DFT results

r2SCAN+rVV10 predicts that AlEt3 adsorbed on α-quartz SiO2(0001) with 9.7 geminal silanols per nm² (coverage 0.70 per nm², intact) has a deformation energy of the surface of 0.35 eV, a deformation energy of the adsorbate of 0.35 eV, an interaction energy of the deformed adsorbate and surface of -1.93 eV and a nonlocal dispersion term of the adsorption energy of -0.48 eV. LAK on r2SCAN geometries gives an O atom (neighbours Ga at 1.84 Å (which has 4 O), Ga at 1.92 Å (5 O), Ga at 1.93 Å (3 O); 2.7 Å from the defect) at an O vacancy (charge +1; the missing O was bonded to 3 Ga; nearest metals Ga at 1.9 Å, Ga at 2.3 Å, Ga at 2.5 Å, Ga at 2.7 Å and Ga at 2.9 Å) in amorphous Ga2O3 (remark: a learned potential made the glass; the structure isn't a minimum in HSE06; this form is never the stable one in HSE06) a net s spin on the atom (in its PAW sphere) of 0.013 electrons and a net p spin on the atom (in its PAW sphere) of 0.055 electrons. ωB97M-V/SMD//B3LYP-D4 predicts that the aqueous cleavage of the Si-N bond of Si(NH2)3-NHBH2 (a cluster model of SiBN) by H3PO4 (3 further explicit waters, etchant at 1 mol/L, an alternative to the lowest path found, associative path) (remark: this method missed its lab check; ωB97M-V's Si-N barriers are far below those from measured etch rates) has a Gibbs energy barrier at 25 °C (largest rise from the reactants or any minimum reached first) of 113.1 kJ/mol. r2SCAN gives an O atom (bonded to 1 In, 1 Ga and 2 Zn at 1.87 to 2.21 Å) in amorphous In-Ga-Zn-O (In:Ga:Zn = 1:3:2) (defect-free, quenched sample 4) (remark: such values missed their lab check; a learned potential made the glass) a quadrupole coupling C_Q of ¹⁷O of 2.57 MHz and a field-gradient asymmetry η of 0.78. one-shot HSE06 on r2SCAN+rVV10 orbitals and geometries predicts that a free-standing (111) slab of monoclinic (P21/c) HfO2 with 2 cation layers (bare) (remark: not checked against measurements; the k-mesh can miss a band edge) has an electron affinity (from the bulk band edge, mean of both faces) of 2.33 eV. PBE0-D3(BJ) gives gaseous HfCp(OiPr)3 a shortest Hf-C distance (centre to ligand) of 2.510 Å, a longest Hf-C distance (centre to ligand) of 2.525 Å, a Hf-O distance (centre to ligand) of 1.927 Å, an intrinsic atomic orbital charge on the central Hf of 1.48 e and a Bader charge on the central Hf of 2.55 e. rev-vdW-DF2 predicts that the conversion of adsorbed CH2C and adsorbed oxygen into adsorbed CHC and adsorbed OH on Ru(10-15) (remark: this method missed its lab check) has an activation barrier from the separately adsorbed reactants of 1.47 eV. HSE06-D3(BJ)//r2SCAN+rVV10 predicts that the etch step *Sr + *OH + HF(g) → *Sr-F + H2O(g) (HF turning OH into H2O, with its F going to Sr; once the site has reacted with 1 HF) on pristine tetragonal SrTiO3(001) with SrO termination (1.21 nm² cell) (remark: not checked against measurements) has an adsorption energy before reaction (negative if bound) of -1.18 eV, a reaction energy (from the separated reactants to the separated products) of -0.33 eV, a reaction energy (from the separated reactants to the adsorbed products, before desorption) of -1.33 eV and a desorption energy of the gaseous product of 0.99 eV. ωB97M-V//ωB97X-D3(BJ) predicts that gaseous RuHF (name: fluorohydridoruthenium) has a Ru 5s share of the extra electron's orbital in the relaxed anion of 50 %, a Ru 4d share of the extra electron's orbital in the relaxed anion of 45 % and a root-mean-square radius of the extra electron's orbital in the relaxed anion of 1.8 Å. r2SCAN+rVV10//rev-vdW-DF2 predicts that the dissociation of adsorbed HCHO into adsorbed CH2 and O on Ni/Si-terminated NiSi(010) (b < a < c setting) (remark: not checked against measurements) has a reaction energy (each species adsorbed separately) of -1.06 eV. HSE06 gives O-vacancy defect near the interface of an amorphous Al2O3 film on amorphous In3GaZn2O8 (2.6 Å into the amorphous In3GaZn2O8 from interface 1, total charge +1, reaction: H in the O vacancy → the vacancy + H on a nearby anion) (remark: one path at one site in one model; an end point may not be fully relaxed; more than one step, with one saddle converged; the products have a lower arrangement; not checked against measurements) a reverse barrier of 1.34 eV. rev-vdW-DF2//r2SCAN+rVV10 gives the reaction Cl* + H* → HCl(g) (recombinative desorption) at the two atoms of one dimer (Si-Cl and Si-H) on H-covered silicon (001) surface with 2×1 periodicity, apart from the reaction site, containing one Sb atom in the nearest like top-layer site not bonded to the reaction site (no H on Sb, 2.36 nm² cell) (remark: not checked against measurements) a reaction energy (to the separated products) of 2.82 eV, a reaction energy (to the adsorbed products, before desorption) of 2.52 eV and a desorption energy of the gaseous product of 0.30 eV. r2SCAN+rVV10 gives the band of the rock of CH3 bonded to N (mixed with the rock of CH3 bonded to C; the lower in wavenumber of 2 such; 2 modes per cell) at the reacting site after the step Si-H* + Hf(NEtMe)4 → Si-NEtMe* + HfH(NEtMe)3 on Si(100)-(2×1), with one H on each dimer atom (1.2 nm² cell) (remark: the product may have lower forms) a harmonic wavenumber (intensity-weighted mean) of 1124 cm-1. r2SCAN gives silicon-site rhenium in β-trisilicon tetranitride (net spin 2 μB at charge +1 and 1 μB at charge 0) a mass-weighted displacement ΔQ between the charge states (+1/0) of 1.75 amu^½ Å and a largest displacement of an atom between the charge states (+1/0) of 0.11 Å. r2SCAN+rVV10 gives H2O adsorbed on bare rutile GeO2(110) (coverage 0.93 per nm², intact) a deformation energy of the surface of 0.46 eV, a deformation energy of the adsorbate of 0.14 eV, an interaction energy of the deformed adsorbate and surface of -2.04 eV, a nonlocal dispersion term of the adsorption energy of -0.17 eV, a zero-point energy change on adsorption of 0.11 eV and a highest harmonic wavenumber of the adsorbate of 3778 cm-1. r2SCAN-D4//ωB97X-D3(BJ) predicts that the gas-phase dissociative ionization e⁻ + Hf(NEt2) → Hf⁺ + NEt2 + 2 e⁻ (remark: not checked against measurements; an atom's spin-orbit lowering may be too small) has a thermochemical threshold energy at 0 K of 10.35 eV.